Relaxed structures from a DFT study of interstitial H at the perfect 60° dislocation in Si (Fd-3m)

They can include metastable forms and reference structures, such as a clean host or a free molecule. Learned potentials proposed many of the starting structures, and made any amorphous part.

The defect in the dipole's cell (HSi576, charge +1), relaxed in r2SCAN:
577
Lattice="18.2425 -18.9558 -1.0481 21.6862 18.9558 0.6063 0 0 15.3992" pbc="T T T"
Si 23.849 -0.407 -0.185
Si 25.993 0.458 -0.19
Si 17.626 -2.762 -0.062
H 29.107 0.743 -0.051
Si 19.821 -16.202 0.009
Si 22.107 -15.403 0.022
Si 20.048 -6.723 0.05
Si 22.26 -5.928 0.048
Si 15.477 -3.598 0.006
Si 22.103 -3.563 -0.034
Si 24.315 -2.747 -0.014
Si 15.477 -15.432 0.065
Si 15.635 -13.08 0.134
Si 22.273 -13.035 0.071
Si 17.843 -12.251 0.088
Si 24.547 -12.274 0.111
Si 17.89 -9.891 0.106
Si 24.592 -9.879 0.108
Si 20.101 -9.087 0.081
Si 13.5 -6.831 0.144
Si 26.839 -6.656 0.122
Si 15.642 -5.95 0.086
Si 29.087 -3.32 0.144
Si 11.298 -3.178 0.142
Si 13.542 -9.149 0.174
Si 26.849 -9.082 0.167
Si 29.092 -5.772 0.187
Si 11.343 -9.878 0.342
Si 10.892 -0.93 0.33
Si 31.519 -2.644 0.358
Si 9.128 -6.141 0.481
Si 38.792 -0.427 0.513
Si 32.157 -0.323 0.462
Si 34.459 0.405 0.523
Si 6.913 -6.781 0.602
Si 9.143 -3.855 0.587
Si 34.939 2.736 0.728
Si 4.989 -2.746 0.755
Si 30.815 3.842 0.906
Si 33.031 6.772 0.881
Si 5.433 -0.411 0.968
Si 7.708 0.31 1.038
Si 1.143 0.412 0.973
Si 30.817 6.131 1.003
Si 8.4 2.618 1.133
Si 28.599 9.869 1.138
Si 10.842 3.288 1.341
Si 10.841 5.741 1.296
Si 26.446 6.804 1.321
Si 13.087 9.058 1.314
Si 26.404 9.127 1.297
Si 24.301 13.068 1.347
Si 28.657 3.187 1.351
Si 17.676 5.911 1.431
Si 24.299 5.936 1.39
Si 13.094 6.632 1.359
Si 19.887 6.708 1.429
Si 19.836 9.071 1.399
Si 15.342 9.859 1.374
Si 22.047 9.877 1.374
Si 22.096 12.236 1.394
Si 15.39 12.255 1.373
Si 17.664 13.018 1.413
Si 24.457 15.419 1.417
Si 15.622 2.724 1.494
Si 22.31 2.744 1.536
Si 17.83 3.545 1.512
Si 24.459 3.584 1.471
Si 17.83 15.386 1.463
Si 20.116 16.186 1.475
Si 29.032 0.942 1.578
Si 13.975 -0.458 1.673
Si 20.543 -0.416 1.72
Si 16.114 0.387 1.661
Si 22.723 0.404 1.727
Si 27.148 -0.34 1.791
Si 18.756 -15.4 1.944
Si 18.755 -3.569 1.879
Si 25.535 -3.512 1.946
Si 14.376 -2.808 1.926
Si 20.94 -2.763 1.868
Si 16.518 -16.239 1.968
Si 18.928 -13.04 2.002
Si 21.168 -12.24 1.996
Si 21.218 -9.873 2.006
Si 16.798 -9.096 2.037
Si 23.456 -9.085 2.023
Si 16.739 -6.743 2.011
Si 23.416 -6.706 1.986
Si 18.923 -5.929 1.967
Si 25.651 -5.895 2.025
Si 12.364 -3.906 2.046
Si 27.783 -2.642 2.013
Si 14.584 -12.256 2.069
Si 14.614 -9.92 2.096
Si 27.974 -9.925 2.112
Si 30.229 -6.625 2.138
Si 12.436 -6.188 2.122
Si 32.518 -5.884 2.245
Si 10.239 -9.159 2.305
Si 32.639 -3.497 2.287
Si 34.985 -2.764 2.348
Si 10.231 -6.859 2.366
Si 35.487 -0.431 2.433
Si 31.233 0.721 2.378
Si 5.864 -5.962 2.55
Si 8.124 -2.951 2.546
Si 37.761 0.381 2.45
Si 5.938 -3.636 2.647
Si 33.977 3.626 2.68
Si 10.845 -0.897 2.775
Si 31.773 2.965 2.787
Si 34.064 5.955 2.779
Si 2.187 -0.398 2.898
Si 4.476 0.405 2.936
Si 8.567 -0.669 2.958
Si 4.952 2.741 2.994
Si 29.72 6.834 2.976
Si 29.7 9.137 3.035
Si 7.299 3.463 3.06
Si 7.419 5.854 3.093
Si 27.55 6.068 3.243
Si 9.709 6.595 3.197
Si 11.962 9.897 3.221
Si 25.311 9.93 3.217
Si 12.149 2.623 3.321
Si 14.286 5.875 3.305
Si 16.52 6.69 3.343
Si 23.191 6.727 3.314
Si 16.482 9.07 3.308
Si 23.138 9.082 3.291
Si 18.72 9.858 3.324
Si 18.773 12.226 3.335
Si 25.346 12.258 3.254
Si 21.013 13.027 3.329
Si 25.559 2.796 3.411
Si 14.395 3.493 3.382
Si 21.175 3.557 3.442
Si 27.638 3.746 3.376
Si 21.008 5.915 3.358
Si 21.189 15.388 3.389
Si 23.431 16.22 3.37
Si 12.69 0.305 3.501
Si 18.993 2.746 3.457
Si 17.224 -0.424 3.627
Si 19.389 0.4 3.618
Si 23.904 -0.399 3.687
Si 26.063 0.485 3.708
Si 22.105 -3.559 3.815
Si 17.635 -2.767 3.795
Si 24.32 -2.745 3.841
Si 19.821 -16.199 3.859
Si 15.475 -15.43 3.905
Si 22.103 -15.396 3.87
Si 22.271 -13.031 3.92
Si 17.844 -12.251 3.936
Si 20.102 -9.086 3.93
Si 20.049 -6.721 3.897
Si 15.642 -5.955 3.941
Si 22.262 -5.926 3.897
Si 15.488 -3.601 3.851
Si 11.221 -2.997 3.856
Si 15.635 -13.076 3.974
Si 24.545 -12.269 3.958
Si 17.89 -9.891 3.955
Si 24.592 -9.877 3.957
Si 26.848 -9.08 4.016
Si 13.513 -6.869 4.049
Si 26.838 -6.656 3.973
Si 29.091 -5.771 4.035
Si 29.084 -3.321 3.995
Si 13.547 -9.179 4.054
Si 11.34 -9.898 4.198
Si 31.512 -2.654 4.201
Si 9.137 -6.094 4.318
Si 32.115 -0.332 4.274
Si 34.436 0.407 4.347
Si 6.923 -6.752 4.444
Si 9.135 -3.796 4.411
Si 38.799 -0.432 4.364
Si 5.014 -2.747 4.62
Si 34.935 2.736 4.57
Si 33.02 6.75 4.739
Si 1.129 0.417 4.816
Si 30.804 3.801 4.784
Si 5.534 -0.423 4.858
Si 30.804 6.097 4.866
Si 7.879 0.289 4.975
Si 8.433 2.624 4.993
Si 28.6 9.896 4.982
Si 26.42 6.869 5.13
Si 26.393 9.178 5.125
Si 10.857 3.296 5.2
Si 10.848 5.746 5.15
Si 24.295 5.945 5.235
Si 13.098 6.633 5.21
Si 13.089 9.058 5.166
Si 19.836 9.071 5.249
Si 15.344 9.858 5.225
Si 22.048 9.877 5.223
Si 22.098 12.238 5.245
Si 15.393 12.251 5.226
Si 24.307 13.064 5.204
Si 15.611 2.724 5.34
Si 28.721 2.984 5.315
Si 24.446 3.59 5.324
Si 17.673 5.907 5.281
Si 19.885 6.706 5.28
Si 17.666 13.014 5.263
Si 17.834 15.38 5.314
Si 24.472 15.418 5.278
Si 20.116 16.183 5.323
Si 22.299 2.753 5.38
Si 17.825 3.54 5.361
Si 13.843 -0.503 5.495
Si 16.01 0.376 5.494
Si 20.543 -0.417 5.557
Si 22.703 0.41 5.554
Si 18.759 -3.573 5.733
Si 20.941 -2.763 5.719
Si 27.246 -0.326 5.684
Si 16.514 -16.234 5.815
Si 18.755 -15.403 5.795
Si 21.167 -12.242 5.848
Si 23.415 -6.708 5.837
Si 18.93 -5.931 5.818
Si 12.292 -3.736 5.809
Si 25.537 -3.513 5.798
Si 14.379 -2.81 5.763
Si 18.927 -13.042 5.853
Si 14.598 -12.273 5.923
Si 21.217 -9.874 5.856
Si 16.803 -9.095 5.887
Si 23.455 -9.088 5.873
Si 16.746 -6.741 5.862
Si 12.388 -6.06 5.938
Si 25.649 -5.896 5.876
Si 27.784 -2.645 5.864
Si 14.631 -9.947 5.955
Si 27.975 -9.92 5.961
Si 30.23 -6.619 5.988
Si 10.241 -9.139 6.145
Si 32.519 -5.878 6.095
Si 32.644 -3.488 6.135
Si 10.222 -6.837 6.205
Si 34.99 -2.761 6.194
Si 31.374 0.662 6.248
Si 35.48 -0.426 6.265
Si 37.762 0.384 6.294
Si 5.881 -5.954 6.405
Si 8.185 -2.949 6.42
Si 29.092 0.883 6.401
Si 5.981 -3.625 6.512
Si 34.007 3.629 6.538
Si 31.821 2.945 6.64
Si 34.078 5.955 6.631
Si 2.166 -0.396 6.727
Si 4.436 0.416 6.746
Si 4.95 2.747 6.835
Si 29.707 6.86 6.814
Si 8.768 -0.725 6.916
Si 7.298 3.478 6.9
Si 7.418 5.864 6.938
Si 29.701 9.159 6.876
Si 9.708 6.602 7.046
Si 27.568 3.899 7.114
Si 27.503 6.182 7.05
Si 23.141 9.087 7.142
Si 11.963 9.902 7.071
Si 25.321 9.923 7.079
Si 25.36 12.257 7.112
Si 12.152 2.592 7.18
Si 25.559 2.795 7.248
Si 14.393 3.482 7.236
Si 14.283 5.867 7.157
Si 21.011 5.917 7.21
Si 16.517 6.685 7.194
Si 23.195 6.733 7.164
Si 16.48 9.066 7.159
Si 18.718 9.855 7.174
Si 18.771 12.223 7.186
Si 21.009 13.024 7.18
Si 21.181 15.384 7.237
Si 23.418 16.221 7.213
Si 18.992 2.747 7.307
Si 21.174 3.557 7.293
Si 17.215 -0.421 7.444
Si 12.754 0.279 7.425
Si 23.818 -0.405 7.515
Si 19.388 0.399 7.45
Si 25.955 0.445 7.503
Si 17.625 -2.762 7.638
Si 19.824 -16.202 7.71
Si 22.109 -15.403 7.722
Si 20.048 -6.724 7.75
Si 22.259 -5.928 7.748
Si 15.476 -3.597 7.706
Si 22.103 -3.563 7.665
Si 24.31 -2.742 7.685
Si 15.489 -15.431 7.766
Si 15.641 -13.08 7.833
Si 22.274 -13.035 7.771
Si 24.548 -12.273 7.811
Si 17.846 -12.249 7.788
Si 17.891 -9.89 7.805
Si 24.594 -9.878 7.808
Si 20.102 -9.086 7.781
Si 13.5 -6.829 7.844
Si 26.842 -6.652 7.822
Si 15.642 -5.949 7.786
Si 29.096 -3.308 7.843
Si 11.299 -3.176 7.841
Si 13.543 -9.147 7.873
Si 26.85 -9.078 7.867
Si 29.095 -5.762 7.887
Si 11.343 -9.874 8.041
Si 10.892 -0.928 8.03
Si 31.537 -2.634 8.055
Si 9.128 -6.138 8.18
Si 38.802 -0.429 8.216
Si 32.232 -0.326 8.161
Si 34.507 0.399 8.221
Si 6.913 -6.776 8.302
Si 9.144 -3.853 8.286
Si 34.957 2.734 8.427
Si 4.988 -2.747 8.455
Si 30.799 3.855 8.591
Si 33.029 6.776 8.578
Si 5.431 -0.411 8.668
Si 7.707 0.309 8.738
Si 1.15 0.41 8.675
Si 30.813 6.14 8.696
Si 8.399 2.618 8.832
Si 28.595 9.876 8.837
Si 29.042 0.919 8.854
Si 28.643 3.171 9.008
Si 10.842 3.287 9.041
Si 10.841 5.741 8.995
Si 26.426 6.839 9.015
Si 13.088 9.057 9.015
Si 26.393 9.153 8.997
Si 24.301 13.067 9.049
Si 17.676 5.912 9.131
Si 24.292 5.941 9.088
Si 13.094 6.631 9.059
Si 19.887 6.709 9.129
Si 19.836 9.072 9.1
Si 15.344 9.858 9.075
Si 22.047 9.878 9.074
Si 22.095 12.237 9.094
Si 15.393 12.252 9.075
Si 17.666 13.016 9.114
Si 24.456 15.419 9.119
Si 15.622 2.724 9.194
Si 22.3 2.748 9.233
Si 17.83 3.546 9.212
Si 24.447 3.587 9.16
Si 17.834 15.383 9.165
Si 20.119 16.185 9.176
Si 13.975 -0.457 9.374
Si 20.528 -0.417 9.421
Si 27.182 -0.298 9.445
Si 16.114 0.388 9.363
Si 22.7 0.406 9.422
Si 18.759 -15.399 9.646
Si 18.753 -3.57 9.579
Si 25.54 -3.502 9.641
Si 14.377 -2.807 9.626
Si 20.937 -2.763 9.567
Si 16.523 -16.238 9.67
Si 18.93 -13.039 9.702
Si 21.169 -12.239 9.696
Si 21.219 -9.871 9.705
Si 16.798 -9.097 9.735
Si 23.457 -9.083 9.722
Si 16.738 -6.744 9.711
Si 23.418 -6.703 9.685
Si 18.922 -5.93 9.666
Si 25.653 -5.887 9.722
Si 12.364 -3.904 9.746
Si 27.781 -2.612 9.699
Si 14.581 -12.258 9.765
Si 14.614 -9.922 9.794
Si 27.974 -9.925 9.81
Si 30.23 -6.624 9.835
Si 12.437 -6.186 9.821
Si 32.519 -5.883 9.946
Si 10.239 -9.156 10.003
Si 32.64 -3.496 9.985
Si 34.988 -2.764 10.049
Si 31.167 0.72 9.973
Si 10.231 -6.857 10.065
Si 35.506 -0.435 10.137
Si 8.124 -2.95 10.246
Si 37.774 0.381 10.157
Si 5.864 -5.962 10.252
Si 5.937 -3.636 10.348
Si 31.764 2.944 10.449
Si 33.967 3.62 10.366
Si 10.845 -0.897 10.475
Si 34.062 5.95 10.471
Si 2.187 -0.399 10.603
Si 4.476 0.405 10.639
Si 8.567 -0.669 10.658
Si 4.953 2.741 10.695
Si 29.716 6.842 10.667
Si 29.699 9.143 10.732
Si 7.299 3.463 10.76
Si 7.42 5.854 10.793
Si 27.539 6.091 10.919
Si 9.709 6.595 10.897
Si 11.963 9.898 10.92
Si 25.31 9.932 10.927
Si 12.149 2.623 11.021
Si 27.604 3.776 10.996
Si 14.286 5.875 11.005
Si 16.52 6.69 11.044
Si 23.19 6.729 11.015
Si 16.482 9.07 11.01
Si 23.137 9.083 10.993
Si 18.721 9.857 11.025
Si 18.773 12.226 11.037
Si 25.345 12.26 10.96
Si 21.013 13.027 11.032
Si 25.543 2.801 11.103
Si 14.396 3.492 11.083
Si 21.173 3.558 11.142
Si 21.007 5.916 11.061
Si 21.189 15.388 11.092
Si 23.432 16.219 11.073
Si 12.69 0.305 11.202
Si 18.991 2.747 11.159
Si 17.223 -0.424 11.331
Si 19.387 0.4 11.323
Si 26.052 0.486 11.348
Si 23.896 -0.399 11.368
Si 22.104 -3.559 11.513
Si 17.635 -2.767 11.495
Si 24.318 -2.744 11.533
Si 19.821 -16.198 11.561
Si 15.47 -15.429 11.602
Si 22.104 -15.396 11.571
Si 22.272 -13.03 11.62
Si 17.843 -12.251 11.635
Si 20.101 -9.086 11.629
Si 20.048 -6.722 11.596
Si 15.643 -5.954 11.641
Si 22.261 -5.926 11.595
Si 15.489 -3.601 11.551
Si 11.22 -2.997 11.555
Si 15.632 -13.075 11.671
Si 24.545 -12.269 11.658
Si 17.889 -9.891 11.654
Si 24.592 -9.877 11.656
Si 26.848 -9.08 11.715
Si 13.514 -6.867 11.748
Si 26.838 -6.655 11.668
Si 29.09 -5.77 11.73
Si 29.08 -3.319 11.676
Si 13.549 -9.177 11.752
Si 11.343 -9.893 11.895
Si 31.504 -2.641 11.893
Si 32.078 -0.306 11.901
Si 9.137 -6.095 12.018
Si 34.417 0.412 12.025
Si 6.923 -6.754 12.145
Si 9.135 -3.797 12.111
Si 38.797 -0.432 12.074
Si 5.014 -2.748 12.321
Si 34.927 2.738 12.259
Si 30.826 3.818 12.446
Si 33.026 6.756 12.432
Si 1.128 0.417 12.521
Si 5.535 -0.423 12.559
Si 30.812 6.111 12.553
Si 7.879 0.289 12.676
Si 8.433 2.624 12.693
Si 28.601 9.893 12.684
Si 10.848 5.746 12.85
Si 26.429 6.851 12.835
Si 26.398 9.165 12.831
Si 28.713 3.058 12.909
Si 10.857 3.296 12.899
Si 24.297 5.946 12.936
Si 13.098 6.634 12.91
Si 13.089 9.058 12.865
Si 15.344 9.859 12.926
Si 22.048 9.876 12.926
Si 22.098 12.237 12.947
Si 15.392 12.252 12.927
Si 24.308 13.063 12.909
Si 15.611 2.723 13.041
Si 24.442 3.591 13.019
Si 17.673 5.907 12.983
Si 19.886 6.705 12.982
Si 19.836 9.07 12.951
Si 17.665 13.014 12.965
Si 17.832 15.38 13.016
Si 24.473 15.417 12.982
Si 20.114 16.183 13.026
Si 22.298 2.751 13.081
Si 17.826 3.539 13.063
Si 13.843 -0.504 13.196
Si 16.009 0.375 13.197
Si 20.553 -0.416 13.26
Si 27.191 -0.361 13.329
Si 22.719 0.409 13.252
Si 18.76 -3.573 13.433
Si 20.942 -2.764 13.418
Si 16.504 -16.233 13.513
Si 18.749 -15.403 13.495
Si 21.165 -12.243 13.548
Si 23.413 -6.71 13.535
Si 18.93 -5.931 13.517
Si 12.291 -3.737 13.509
Si 25.531 -3.52 13.493
Si 14.378 -2.812 13.463
Si 18.924 -13.042 13.552
Si 14.596 -12.275 13.622
Si 21.215 -9.875 13.556
Si 16.802 -9.096 13.587
Si 23.455 -9.089 13.573
Si 16.746 -6.741 13.562
Si 12.387 -6.062 13.638
Si 25.649 -5.901 13.573
Si 27.783 -2.664 13.556
Si 29.095 0.885 13.649
Si 14.63 -9.948 13.654
Si 27.974 -9.92 13.66
Si 30.228 -6.618 13.684
Si 10.242 -9.144 13.845
Si 32.515 -5.872 13.793
Si 32.634 -3.478 13.829
Si 10.221 -6.841 13.905
Si 34.981 -2.757 13.894
Si 31.384 0.678 13.91
Si 35.442 -0.418 13.961
Si 37.738 0.386 13.995
Si 5.882 -5.957 14.106
Si 8.186 -2.95 14.12
Si 5.982 -3.627 14.212
Si 33.998 3.627 14.23
Si 31.802 2.958 14.325
Si 34.073 5.954 14.328
Si 2.167 -0.395 14.429
Si 4.437 0.417 14.447
Si 4.951 2.747 14.536
Si 29.717 6.849 14.513
Si 8.769 -0.726 14.616
Si 7.299 3.478 14.6
Si 7.418 5.864 14.638
Si 29.702 9.15 14.576
Si 27.524 6.136 14.748
Si 9.708 6.602 14.745
Si 27.588 3.838 14.817
Si 23.143 9.084 14.843
Si 11.962 9.902 14.77
Si 25.326 9.912 14.784
Si 25.363 12.249 14.814
Si 12.152 2.592 14.88
Si 25.555 2.792 14.944
Si 14.392 3.482 14.936
Si 14.282 5.867 14.857
Si 21.014 5.914 14.911
Si 16.516 6.685 14.894
Si 23.198 6.73 14.866
Si 16.48 9.065 14.858
Si 18.717 9.855 14.875
Si 18.77 12.223 14.886
Si 21.009 13.024 14.88
Si 21.181 15.384 14.938
Si 23.417 16.223 14.913
Si 18.995 2.746 15.009
Si 21.179 3.554 14.996
Si 17.219 -0.421 15.144
Si 12.753 0.278 15.124
Si 19.395 0.398 15.152
